Simulation summary

Task: estimate the HSE06 result for CsRbKSb (F-43m, No. 216).
Answer: ΔEf -0.43 eV per atom

Q: What does PBEsol give for Ti4AuC2Sb (P-6m2)?
A: The ΔEf is -0.74 eV per atom.

Q: What does PBEsol give for Ba2CdB2O6 (C2/m, No. 12)?
A: The ΔEf is -2.52 eV per atom.

Q: What does PBEsol give for In6PAs5 (P3m1, No. 156)?
A: The ΔEf is -0.18 eV per atom.